With r2SCAN, we obtain for BMn2Re (space group Cmcm, orthorhombic) (transition: Néel) an energy of the spin-disordered state relative to the magnetically ordered state of 134 meV per spin, a retention of local moment size upon spin disordering of 88 % and a pressure of the spin-disordered paramagnetic state relative to the magnetically ordered state of -4.4 GPa.
With r2SCAN, we obtain for FeGa6Ge2 (space group P-62m, hexagonal) (transition: Néel) an energy of the spin-disordered state relative to the magnetically ordered state of 52 meV per spin, a retention of local moment size upon spin disordering of 100 % and a pressure of the spin-disordered paramagnetic state relative to the magnetically ordered state of 0.1 GPa.
With r2SCAN, we obtain for β-MnNi (transition: Curie) an energy of the spin-disordered state relative to the magnetically ordered state of 268 meV per spin, a retention of local moment size upon spin disordering of 100 % and a pressure of the spin-disordered paramagnetic state relative to the magnetically ordered state of -1.7 GPa.
With r2SCAN, we obtain for MAB phase Mn2AlB2 (space group Cmmm) (transition: Néel) an energy of the spin-disordered state relative to the magnetically ordered state of 141 meV per spin, a retention of local moment size upon spin disordering of 91 % and a pressure of the spin-disordered paramagnetic state relative to the magnetically ordered state of -1.6 GPa.